compound  space group  theory  net moment [μB/atom]
triclinic Na<sub>2</sub>Co<sub>5</sub>Si<sub>4</sub>O<sub>14</sub>  P-1, No. 2  DFT (r2SCAN)  0.12